With r2SCAN+rVV10//rev-vdW-DF2, we obtain for CH3CH(CH3)OH(ad) → CH3CH(CH3)O(ad) + H(ad) on EtCp/Ir(111) (EtCp precoverage 1.9 × 10¹⁴ cm⁻²) (1.61 nm² surface supercell) (remark: the same calculation in rev-vdW-DF2 missed its lab check on clean surfaces' barriers) an ETS − EIS, with the adsorbed reactant as initial state of 0.54 eV.
Calculations on CH2CHCH* dissociation to C2H2* + CH2* on Ni2Al3(10-11)-Al with r2SCAN+rVV10//rev-vdW-DF2 (remark: the same calculation in rev-vdW-DF2 missed its lab check) yield an ETS − EIS, with the adsorbed reactant as initial state of 1.10 eV.
With r2SCAN+rVV10//rev-vdW-DF2, we obtain for Ni(iPr-amd)2* → Ni(CH3CH(CH2)NC(CH3)NCH(CH3)CH3)(iPr-amd)* + H* on Al/Ni-terminated NiAl(110) precovered with 1.8 CH3CH(CH2)CH3 per nm² (1.64 nm² cell, iPr-amd: N,N'-diisopropylacetamidinate) (remark: the same calculation in rev-vdW-DF2 missed its lab check on clean surfaces' barriers) an ETS − EIS, with the adsorbed reactant as initial state of 0.96 eV.
Calculations on the reaction H2* → 2 H* on Mo(321) precovered with 2.4 (Cp) per nm² (1.67 nm² cell) with optB88-vdW//rev-vdW-DF2 (remark: the same calculation in rev-vdW-DF2 missed its lab check on clean surfaces' barriers; the layer has a lower arrangement that the search missed) yield an ETS − EIS, with the adsorbed reactant as initial state of 0.14 eV, a reverse activation energy relative to the separately adsorbed products of 1.04 eV and an energy of the activated complex relative to the reactant in the gas phase of -0.28 eV.
Calculations on NH3(ad) → NH2(ad) + H(ad) on EtCp/Ru(10-15) (EtCp precoverage 1.8 × 10¹⁴ cm⁻²) (1.69 nm² surface supercell) with optB88-vdW//rev-vdW-DF2 (remark: the same calculation in rev-vdW-DF2 missed its lab check on clean surfaces' barriers) yield an ETS − EIS, with the adsorbed reactant as initial state of 0.96 eV and a reverse activation energy relative to the separately adsorbed products of 1.65 eV.
With rev-vdW-DF2, we obtain for RhCl(PF3)2* → RhCl(PF3)* + PF3* on CO-precovered Rh(211) (7.3 CO/nm²) (1.78 nm² surface supercell) (remark: this method missed its lab check on clean surfaces' barriers; it may split as it lands) an ETS − EIS, with the adsorbed reactant as initial state of 0.09 eV.
With optB88-vdW//rev-vdW-DF2, we obtain for the reaction Ti(N(CH3)2)3(Cp)* → Ti(cyclo[CCHCHCHCH])(N(CH3)2)3* + H* on Si-terminated C54-TiSi2(111) precovered with 4.4 I per nm² (1.82 nm² surface supercell) (remark: the same calculation in rev-vdW-DF2 missed its lab check on clean surfaces' barriers; the layer rearranges into a higher form than its reference, and a lower one may exist) an ETS − EIS, with the adsorbed reactant as initial state of 1.06 eV and an energy of the activated complex relative to the reactant in the gas phase of 0.25 eV.
With optB88-vdW//rev-vdW-DF2, we obtain for *CH3F → *CH3 + *F on the Al/Ru-terminated RuAl(110) facet (remark: the same calculation in rev-vdW-DF2 missed its lab check; the saddle is mainly another motion than the bond's breaking; further bonds break past the saddle) an ETS − EIS, with the adsorbed reactant as initial state of 0.62 eV and an energy of the activated complex relative to the reactant in the gas phase of 0.30 eV.